{"formula": "BaSn₂Bi", "sg": "R3̄m, #166", "case": "(0001) surface", "xc": "r2SCAN+rVV10", "surface energy [J/m²]": 0.54}
{"formula": "CaPtAs", "sg": "I4₁md, #109", "case": "V_Ca⁰, Ca-rich", "xc": "r2SCAN meta-GGA", "defect formation energy [eV]": 4.08}
{"formula": "ZnGa₂SnN₄", "sg": "Pc, #7", "xc": "HSEsol", "calculated least direct gap [eV]": 2.24, "calculated band gap with spin-orbit coupling [eV]": 2.24, "density [g/cm³]": 6.53}
{"formula": "YAl3C3", "sg": "P63/mmc", "case": "(10-11) surface", "xc": "r2SCAN meta-GGA", "remark": "may be polar", "surface energy [J/m²]": 2.05}
{"formula": "ErScNi", "sg": "Pnma, #62", "xc": "BEEF-vdW", "density [g/cm³]": 7.20, "states at Fermi level [per eV per atom]": 1.07}
{"formula": "NdAgS₂", "sg": "R3̄m, #166", "case": "(0001) surface, another cut", "xc": "r2SCAN+rVV10", "remark": "may be polar", "surface energy [J/m²]": 1.13}
{"formula": "Cs₄MgSe₃", "sg": "P1̄, #2", "xc": "r2SCAN+rVV10", "energy of formation [eV per atom]": -1.41}
{"formula": "Zr₆PtCd", "sg": "F4₁32, #210", "xc": "r2SCAN meta-GGA", "volume [Å³ per atom]": 21.2}
{"formula": "Y₁₀Al₃Th₄N₁₂", "sg": "P3̄m1, #164", "xc": "r2SCAN meta-GGA", "density [g/cm³]": 7.09, "energy above competing phases [meV/atom]": 81, "cohesive energy [eV/atom]": 6.19, "states at Fermi level [per eV per atom]": 0.28}
{"formula": "Ta2Te2O11", "sg": "P-1", "xc": "r2SCAN meta-GGA", "density [g/cm³]": 6.94, "energy above competing phases [meV/atom]": 37, "cohesive energy [eV/atom]": 5.35}
{"formula": "MgZnBeTe₃", "sg": "Cc, #9", "xc": "r2SCAN+rVV10", "density [g/cm³]": 4.81, "energy above competing phases [meV/atom]": 25, "cohesive energy [eV/atom]": 3.13}
{"formula": "PbMgTeO₆", "sg": "P4₂nm, #102", "xc": "r2SCAN meta-GGA", "energy above competing phases [meV/atom]": 22}
{"formula": "Ca₃MgTe₄", "sg": "Pm3̄m, #221", "xc": "r2SCAN meta-GGA", "bulk modulus [GPa]": 42}
{"formula": "HfFeSi", "sg": "P-62m", "xc": "r2SCAN meta-GGA", "largest atomic moment [μB]": 2.07, "magnetisation [T]": 0.00, "size of the spin polarisation at Fermi level [%]": 0.00, "lead of parallel spins over the best other order [meV per magnetic atom]": -128}
{"formula": "La₄Y₂O₉", "sg": "C2/m, #12", "xc": "r2SCAN meta-GGA", "volume [Å³ per atom]": 15.4}
{"formula": "BaW4N6", "sg": "Pmm2", "xc": "r2SCAN+rVV10", "density [g/cm³]": 11.58, "energy above competing phases [meV/atom]": -80, "cohesive energy [eV/atom]": 6.68, "states at Fermi level [per eV per atom]": 0.13}